DFT results

We ran MACE-MPA-0 (machine-learned potential) on orthorhombic NiPt5Ge4 [Amm2] and found that its lowest optical phonon at the zone centre (negative if imaginary) is 36.91 cm⁻¹.
We ran PBEsol on tetragonal AgNiMg2 [P4/mmm] and found that its lowest optical phonon at the zone centre (negative if imaginary) is 113.1 cm⁻¹.
We ran PBEsol on tetragonal In2PdZr [P4/mmm] and found that its lowest optical phonon at the zone centre (negative if imaginary) is 102.3 cm⁻¹.
When cubic IrSrSi [P2_13] is calculated with PBEsol, the lowest optical phonon at the zone centre (negative if imaginary) is 47.52 cm⁻¹.